DFT results

When Nb2WCrN4 (space group Amm2) is calculated with PET-OMat-S (machine-learned potential), the K0 is 312 GPa.

When Ga2NP (space group R-3m) (on the lattice of Al2NP) is calculated with DFT-PBEsol, the mean nearest-neighbour distance is 2.221 Å and the mean distance between the gallium site and the 6 closest atoms is 2.288 Å.